First-principles data

At the DFT-LDA level, Au substituting for Ag (3-fold site) in Ag2BiO3 [Pnn2] (1 in 8) (remark: doubtful: it includes the strain energy of another functional's geometry) shows a substitution energy E_sub of 0.65 eV.
At the PET-OMAD-S (machine-learned potential) level, V substituting for Nb (site 2 of 2) in Ta2Nb3CN4 [P-6m2] (1 in 12) shows a substitution energy E_sub of 0.33 eV.
At the r²SCAN level, W substituting for Mo in TiMoCoAl [F-43m] (1 in 8) shows a substitution energy E_sub of 0.28 eV.
At the PET-OMat-S+D3(BJ) (machine-learned potential) level, Se_{S} (site 3 of 3) in α-gadolinium sesquisulfide (1 of 24 replaced) shows a substitution energy E_sub of 0.68 eV.
According to SevenNet-l3i5 (machine-learned potential), Al_{Ga} in NbAgGa2 [P4/mmm] (1 of 16 replaced) has a substitution energy E_sub of -0.18 eV.
According to MACE-MPA-0 (machine-learned potential), Cu_{Mg} in Mg2Hf2Ti [I4/mmm] (1 of 10 replaced) has a substitution energy E_sub of 0.02 eV.
At the GGA-PBEsol level, Ti_{Sc} (next to 2 C and 1 N) in Sc4CNSe2 [P2/m] (1 of 16 replaced) shows a substitution energy E_sub of 0.62 eV.
According to HSE, Zn_{Ga} in Mg2Ir5GaB2 [P4/mbm] (1 of 4 replaced) (remark: doubtful: it includes the strain energy of another functional's geometry) has a substitution energy E_sub of 0.99 eV.
At the r²SCAN level, Li_{Fe} in L12 Fe3Ga [Pm-3m] (1 of 24 replaced) (remark: doubtful: it includes the strain energy of another functional's geometry) shows a substitution energy E_sub of 0.59 eV.
At the r2SCAN-L level, Cd_{Bi} in PdSn6Bi2 [P31m] (1 of 6 replaced) (remark: doubtful: it includes the strain energy of another functional's geometry) shows a substitution energy E_sub of -0.10 eV.
At the HSE level, La substituting for Ca in Ca2Ni4InSb3 [C222] (1 in 6) (remark: doubtful: it includes the strain energy of another functional's geometry) shows a substitution energy E_sub of -1.18 eV.
According to PET-OMat-S (machine-learned potential), P_{Cu} in Cu3AsS4 [P-43m] (1 of 12 replaced) has a substitution energy E_sub of 0.98 eV.
According to HSE, Br substituting for Cl in KClF2 [R-3m] (1 in 8) (remark: doubtful: it includes the strain energy of another functional's geometry) has a substitution energy E_sub of -0.46 eV.
According to r²SCAN, Sb_{Sn} (next to 5 S and 1 Te) in Sn4S6SeTe [Cm] (1 of 8 replaced) has a substitution energy E_sub of 0.95 eV.
At the GGA-PBEsol level, Zn_{Ga} in cadmium gallate (CdGa2O4) [P-42m] (1 of 8 replaced) shows a substitution energy E_sub of 3.13 eV.
At the GGA-PBEsol level, Zr_{Y} in tetragonal yttrium disilicide (1 of 10 replaced) shows a substitution energy E_sub of 0.84 eV.
At the DFT-LDA level, P_{Zn} in chalcopyrite zinc germanium arsenide (1 of 16 replaced) (remark: doubtful: it includes the strain energy of another functional's geometry) shows a substitution energy E_sub of 2.35 eV.
According to HSE, Te substituting for P (4-fold site) in LiP [P21/c] (1 in 32) (remark: doubtful: it includes the strain energy of another functional's geometry) has a substitution energy E_sub of 1.27 eV.
At the GGA-PBEsol level, In_{Hg} (site 2 of 2) in SnHg3Se4 [I-42m] (1 of 12 replaced) shows a substitution energy E_sub of -0.17 eV.
At the GGA-PBEsol level, Cd substituting for Sb (site 2 of 3) in Ba2Rh3PdSb4 [C222] (1 in 12) shows a substitution energy E_sub of 1.08 eV.
According to r²SCAN, F_{C} (next to 2 Hf, 1 Mo and 3 Zr) in HfZr2MoC4 [P-1] (1 of 16 replaced) has a substitution energy E_sub of -3.19 eV.
At the r2SCAN+SOC level, Cl_{C} in Nb2CN [P-6m2] (1 of 8 replaced) shows a substitution energy E_sub of 2.76 eV.
According to MS0, Ir substituting for Pt (site 1 of 7) in Pt11Al5 [P2/m] (1 in 22) (remark: doubtful: it includes the strain energy of another functional's geometry) has a substitution energy E_sub of 0.72 eV.
According to PET-OMAD-S (machine-learned potential), Bi_{Pb} in Sr2PbSnO6 [P21/c] (1 of 4 replaced) has a substitution energy E_sub of -0.34 eV.
At the N12 level, In substituting for Al in NaMg2AlS4 [I-42m] (1 in 8) (remark: doubtful: it includes the strain energy of another functional's geometry) shows a substitution energy E_sub of 1.36 eV.
At the GGA-PBEsol level, Si substituting for Ga in Ba2Mg2Ga [P-1] (1 in 6) shows a substitution energy E_sub of 0.02 eV.
According to r²SCAN, Co_{Ni} in Zr2NiAl8 [P4/mmm] (1 of 4 replaced) has a substitution energy E_sub of 0.08 eV.
At the vdW-DF2 level, Cl substituting for I in ThPbI6 [P-31c] (1 in 24) (remark: doubtful: it includes the strain energy of another functional's geometry) shows a substitution energy E_sub of -0.90 eV.
According to MACE-MPA-0 (machine-learned potential), Sc_{Zr} in ZrZn3 [Pm-3m] (1 of 8 replaced) has a substitution energy E_sub of 0.09 eV.
According to HSE06+D3(BJ), Se substituting for Te (next to 1 Sn, 1 Ti and 1 Zr) in Zr2TiSnTe8 [P2/m] (1 in 16) has a substitution energy E_sub of -0.57 eV.
At the DFT-LDA level, Pb_{Sb} in Ti4C2SbP [P-6m2] (1 of 4 replaced) (remark: doubtful: it includes the strain energy of another functional's geometry) shows a substitution energy E_sub of 0.21 eV.
According to HSE, Al_{Hg} (site 2 of 2) in MgCd3Hg2Te6 [C2] (1 of 6 replaced) (remark: doubtful) has a substitution energy E_sub of 0.34 eV.